WTiO4 (P2/m) / r2SCAN+U / bulk modulus B0 242 GPa